Calculated properties

## Cu15Al4Ge (P4/mmm)
r2SCAN meta-GGA results
states at the Fermi level: 0.26 per eV per atom

## NaV3(PO4)3 (Ima2)
HSE06 hybrid DFT results
calculated band gap: 0.24 eV

## SrY3Fe4O12 (Pm)
r²SCAN+U results
elastic constant (C46): -1.3 GPa

## Pd₆Ag₅As (Immm)
r2SCAN meta-GGA results
electrons per atom (filled shells, As 4p): 3.3
band centre from the Fermi level (filled shells, As 4p): -5.07 eV

## Zn₄FeSe₅ (R3m)
r2SCAN meta-GGA results
formation energy: -0.73 eV per atom

## Al
r2SCAN meta-GGA results
states at the Fermi level per eV per atom of its element (Al 3p): 0.23

## Sc₂RuSn (P4/mmm)
HSE06 hybrid DFT results
calculated band gap: 0.00 eV

## Sr₂RhPtAl₄ (Amm2)
r2SCAN meta-GGA results
interband ε2 (3 eV): 7.2
interband ε2 (5 eV): 5.1

## LiYSiO₄ (Pnma)
r2SCAN meta-GGA results
field gradient Vzz (Si): -2.66 ×10²¹ V/m²
field gradient's asymmetry (Si): 0.78

## Pd₁₆Se₇ (I4̄3m)
r2SCAN meta-GGA results
electrons per atom (filled shells, Pd 4d): 9.2
band centre from the Fermi level (filled shells, Pd 4d): -2.49 eV
electrons per atom (filled shells, Se 4p): 4.3
band centre from the Fermi level (filled shells, Se 4p): -4.52 eV

## Na₂CuAuTe₂ (P6̄m2)
r²SCAN+rVV10 results
nearest neighbours (Au–Te): 2.62 Å
nearest neighbours (Cu–Te): 2.62 Å
nearest neighbours (Na–Cu): 3.33 Å

## Zr₃IBr₇ (P3m1)
r²SCAN+rVV10 results
other spins edge below the valence band top: 0.10 eV
other spins edge above the conduction band bottom: 0.39 eV

## KAgZrTe₃ (P2₁/m)
r²SCAN+rVV10 shifted to the HSE06 gap results
calculated onset above band gap: 0.32 eV
onset of direct absorption at 10 per μm: 1.58 eV
direct absorption at 589 nm: 12 per μm
efficiency of an ideal solar cell 0.5 μm thick by direct absorption: 14.7 %

## NdNiSb2 (P4/nmm)
r2SCAN meta-GGA results
nearest neighbours (Ni–Sb): 2.53 Å
nearest neighbours (Sb–Sb): 3.10 Å
nearest neighbours (Nd–Ni): 3.23 Å

## TiNiRhGa (F4̄3m)
r2SCAN meta-GGA results
mean Bader charge (Ti): 1.46 e
mean Bader charge (Ni): -0.44 e
mean Bader charge (Rh): -1.23 e
mean Bader charge (Ga): 0.21 e

## TiV₂Si₂ (P4/mbm)
r2SCAN meta-GGA results
bulk modulus: 185 GPa

## InSbF6 (C2/m)
r2SCAN meta-GGA results
electron effective mass: 0.61 electron masses

## La₃InTe₆ (Cmc2₁)
r²SCAN+rVV10 shifted to the HSE06 gap results
calculated onset above band gap: 0.26 eV
onset of direct absorption at 10 per μm: 2.42 eV
direct absorption at 589 nm: 5.5 per μm
efficiency of an ideal solar cell 0.5 μm thick by direct absorption: 21.8 %

## PdF₂ (P2₁/c)
r²SCAN+rVV10 results
field gradient Vzz (F): -14.0 ×10²¹ V/m²
field gradient's asymmetry (F): 0.98

## NpCl₄F (I4/m)
r²SCAN+rVV10 results
distance to the next valence band of its spin: 0.30 eV

## TlCaCo₂Br₈ (P1̄)
r²SCAN+U+rVV10 results
volume: 30.7 Å³ per atom

## Cu₂Au₂Zn (C2/m)
r2SCAN meta-GGA results
states at Fermi level with spin-orbit coupling: 0.29 per eV per atom

## SrYAg₂ (P4/mmm)
r2SCAN meta-GGA results
shear modulus: 18.8 GPa
Young's modulus: 49.5 GPa
Poisson ratio: 0.32
density: 6.12 g/cm³
hydrostatic bulk modulus: 45.3 GPa
universal anisotropy index: 0.25

## CuZrSnS4 (Imma)
r2SCAN meta-GGA results
elastic constant (C11): 119 GPa
elastic constant (C12): 38.9 GPa
elastic constant (C13): 45.7 GPa
elastic constant (C22): 116 GPa
elastic constant (C23): 65.9 GPa
elastic constant (C33): 120 GPa